* adsorbate-free Co (0001) facet, surface Co atom (bonded to 9 Co, and to Mo of the adsorbate; 0.2 Å below the adsorbate-free surface's top heavy atom) beside the adsorbed product of the step MoF6 → MoF5* + F*, coverage 1.19 per nm²: r²SCAN+rVV10 (remark: the product may have lower forms) smallest bonded Co–Co distance 2.26 Å, maximum bond distance r_max(Co–Co) 2.53 Å, Co–Mo bond length to the adsorbate 2.39 Å